Calculated properties

When a C atom (bonded to 3 H and N; C-N 1.45 Å; one of 9 alike) of intact adsorbed Ta(NMe2)5 on surface-fluorinated (-111)-oriented monoclinic HfO2 (fluorine areal density 18.3 nm⁻²) (areal coverage of 0.76 per square nanometer) is calculated with PBEsol ΔSCF on r²SCAN+rVV10 geometries (remark: its lab check passed, but had no case like this; the surface is metastable, as it has a lower form; a bond of the surface opens), the EB(C 1s) (adsorbate-free surface E_vac = 0, calibrated to one experimental line) is 293.46 eV.
When a C atom (in C2H6NSb; bonded to 3 H and N; one of 2 alike) of the adsorbed product of the step O-H* + O-Sb(NMe2)2* → (O)2Sb(NMe2)* + HNMe2 (earlier: Sb(NMe2)3 binds at O-H and loses NMe2 as HNMe2) on amorphous SiO2 with 4.1 OH per nm² (coverage 0.69 per nm²) is calculated with HSE06 ΔSCF on r²SCAN+rVV10 geometries (remark: its lab check passed, but had no case like this; one small patch, and a learned potential made the glass; the surface is metastable, as it has a lower form; the product may have lower forms; less sure, as electrons probably drifted into a level that the hole pulls down), the EB(C 1s) (adsorbate-free surface E_vac = 0, calibrated to one experimental line) is 291.12 eV.
We ran r²SCAN ΔSCF on r²SCAN+rVV10 geometries on a C atom (in C6H18N3Ti; bonded to 3 H and N; one of 6 alike) of the adsorbed product of the step Ti(NMe2)4 → Ti(NMe2)3* + NMe2* on bare Ge(100), with buckled dimers (p(2×2)) (coverage 0.78 per nm²) (remark: its lab check passed, but had no case like this; the product may have lower forms) and found that its EB(C 1s) (adsorbate-free surface E_vac = 0, calibrated to one experimental line) is 290.65 eV.
When a C atom (bonded to 3 H and C; one of 4 alike) of intact adsorbed SiH3(NiPr2) on pristine (101) facet of anatase TiO2 (areal coverage of 0.86 per square nanometer) is calculated with PBEsol ΔSCF on r²SCAN+rVV10 geometries (remark: its lab check passed, but had no case like this), the EB(C 1s) (adsorbate-free surface E_vac = 0, calibrated to one experimental line) is 290.09 eV.
We ran r²SCAN ΔSCF on r²SCAN+rVV10 geometries on a C atom (bonded to 3 H and N; C-N 1.42 Å) of intact adsorbed Ta(NMe2)5 on surface-hydroxylated m-ZrO2(-111) (4.5 OH_br/nm²) (areal coverage of 0.75 per square nanometer) (remark: its lab check passed, but had no case like this; at best metastable, as a reacted form is lower; a bond of the surface opens) and found that its EB(C 1s) (adsorbate-free surface E_vac = 0, calibrated to one experimental line) is 289.79 eV.
When a C atom (bonded to 3 H and C; one of 9 alike) of intact adsorbed Ta(NtBu)(NEt2)3 on clean Ru(0001) (areal coverage of 0.63 per square nanometer) is calculated with PBEsol ΔSCF on r²SCAN+rVV10 geometries (remark: its lab check passed, but had no case like this; a charge-transfer final state, so the main line may lie higher), the C 1s core-level binding energy (CLBE, Fermi-level reference, aligned to one measured peak) is 285.10 eV.
When a C atom (bonded to O and Co, and to N of the surface; one of 2 alike) of intact adsorbed CoCp(CO)2 on bare β-Si3N4(0001) (coverage 0.67 per nm²) is calculated with HSE06 ΔSCF on r²SCAN+rVV10 geometries (remark: its lab check passed, but had no case like this; the surface is metastable, as it has a lower form; less sure, as electrons probably drifted into a level that the hole pulls down), the EB(C 1s) (adsorbate-free surface E_vac = 0, calibrated to one experimental line) is 293.12 eV.
We ran PBEsol ΔSCF on r²SCAN+rVV10 geometries on a C atom (bonded to H and 2 C; one of 5 alike) of intact adsorbed aniline on clean (1-102)-oriented α-Al2O3 surface (areal coverage of 0.82 per square nanometer) and found that its EB(C 1s) (adsorbate-free surface E_vac = 0, calibrated to one experimental line) is 290.28 eV.
When a C atom (in C6H17HfN2O; bonded to 3 H and N; C-N 1.47 Å) of the adsorbed product of the step O-Hf(NEtMe)3* + H2O → O-Hf(NEtMe)2(OH)* + HNEtMe (earlier: Hf(NEtMe)4 binds at O-H and loses NEtMe as HNEtMe) on amorphous InGaZnO4 with 6.9 OH per nm² (coverage 0.86 per nm²) is calculated with r²SCAN ΔSCF on r²SCAN+rVV10 geometries (remark: its lab check passed, but had no case like this; one small patch, and a learned potential made the glass; the surface is metastable, as it has a lower form; the product may have lower forms), the EB(C 1s) (adsorbate-free surface E_vac = 0, calibrated to one experimental line) is 289.99 eV.
When a C atom (bonded to 3 H and Al) of intact adsorbed AlMe3 on AlN(0001) surface with three F atoms per four surface Al atoms (areal coverage of 1.00 per square nanometer) is calculated with r²SCAN ΔSCF on r²SCAN+rVV10 geometries (remark: its lab check passed, but had no case like this; the slab has an unscreened polarization field; the slab's own field lowers the top's lines by roughly 0.55 eV against the substrate's; a bond of the surface opens), the EB(C 1s) (adsorbate-free surface E_vac = 0, calibrated to one experimental line) is 289.19 eV.
We ran PBEsol ΔSCF on r²SCAN+rVV10 geometries on a C atom (in C5HF6O2; bonded to 3 F and C; one of 2 alike) of reacted hexafluoroacetylacetone (enol) (split into C5HF6O2 (on Zn) and H (on O)) on hydroxylated w-ZnO(10-10), 3.0 OH_t + 3.0 OH_b + 3.0 H2O per nm² (areal coverage of 0.75 per square nanometer) (remark: its lab check passed, but had no case like this; other products may be lower) and found that its EB(C 1s) (adsorbate-free surface E_vac = 0, calibrated to one experimental line) is 296.99 eV.
We ran PBEsol ΔSCF on r²SCAN+rVV10 geometries on a C atom (bonded to 3 F and I) of intact adsorbed CF3I on clean Cu(111) (areal coverage of 1.14 per square nanometer) (remark: its lab check passed, but had no case like this) and found that its C 1s core-level binding energy (CLBE, Fermi-level reference, aligned to one measured peak) is 289.62 eV.